DFT results

monoclinic TlMnNpS₄ (P2₁/m) was studied in r²SCAN, where its plasma frequency equals 0.56 eV, its rms Fermi velocity equals 1.49 ×10⁵ m/s, its resistivity times mean free path equals 247 ×10⁻¹⁶ Ω m², its lowest plasma frequency equals 0.31 eV, its highest plasma frequency equals 0.74 eV and its resistivity times mean free path along best axis equals 151 ×10⁻¹⁶ Ω m².
Within r²SCAN, CaPtGeSi (Cmcm) is found to have a formation energy of -0.86 eV/atom.
BaRhIrAs2 (I-4m2) was studied in r²SCAN, where its shear modulus equals 46.3 GPa, its Young's modulus equals 119 GPa, its Poisson ratio equals 0.28, its density equals 9.02 g/cm³, its hydrostatic bulk modulus equals 86.9 GPa and its universal anisotropy index equals 0.79.
cubic Ni₃Zn (Pm3̄m) was studied in r²SCAN, where its magnetic moment equals 0.36 μB/atom.
Within r²SCAN, trigonal Ca₄V₂O₉ (P3̄c1) is found to have an energy above hull of 125 meV/atom, a cohesive energy of 5.86 eV/atom and a density of 3.61 g/cm³.
C10H10ClNO (P21) was studied in r²SCAN + SOC, where its valence spin splitting equals 0.00 meV and its conduction spin splitting equals 0.00 meV.
Within r²SCAN, orthorhombic VCrNi₆ (Amm2) is found to have a states at the Fermi level of 0.86 per eV per atom.
Within r²SCAN, orthorhombic BaPd₆Ag₆ (Immm) is found to have an electrons per atom (filled shells, Ba 5p) of 6.0, a band centre from the Fermi level (filled shells, Ba 5p) of -13.21 eV, an electrons per atom (filled shells, Pd 4d) of 9.5, a band centre from the Fermi level (filled shells, Pd 4d) of -2.28 eV, an electrons per atom (filled shells, Ag 4d) of 9.9 and a band centre from the Fermi level (filled shells, Ag 4d) of -4.45 eV.
B1 cerium phosphide was studied in r²SCAN+rVV10, where its electrons per atom (filled shells, Ce 5d) equals 2.0, its electrons per atom (filled shells, Ce 4f) equals 1.1, its band centre from the Fermi level (filled shells, Ce 4f) equals -0.35 eV, its electrons per atom (filled shells, P 3p) equals 3.8 and its band centre from the Fermi level (filled shells, P 3p) equals -2.21 eV.
Rb3AgS2 (Ibam) was studied in HSE, where its calculated band gap equals 2.89 eV.
Within r²SCAN, triclinic Hf₃V₄Fe₂ (P1̄) is found to have a mean Bader basin volume (Hf) of 15.4 Å³, a mean Bader basin volume (V) of 14.4 Å³ and a mean Bader basin volume (Fe) of 17.8 Å³.
orthorhombic RbVSe₂ (Fddd) was studied in r²SCAN+rVV10, where its electrons per atom (filled shells, Rb 4p) equals 6.0, its band centre from the valence band top (filled shells, Rb 4p) equals -11.67 eV, its electrons per atom (filled shells, V 3d) equals 3.8, its band centre from the valence band top (filled shells, V 3d) equals -1.98 eV, its electrons per atom (filled shells, Se 4p) equals 4.8 and its band centre from the valence band top (filled shells, Se 4p) equals -3.06 eV.